Formula; Case; Theory; Remark; E_B(W 4f7/2) (E_F = 0, calibrated to one experimental line) [eV]; ΔE_B(W 4f7/2) relative to the substrate line [eV]
clean W(110); "surface W atom (bonded to 10 W, and to N and Sn of the adsorbate; 0.2 Å above the adsorbate-free surface's top heavy atom; one of 2 alike) beside intact adsorbed Sn(NMe2)4, surface coverage 0.88 nm⁻²"; RPBE ΔSCF on r2SCAN+rVV10 geometries; "its lab check passed, but had no case like this; at best metastable, as a reacted form is lower"; 31.34; -0.05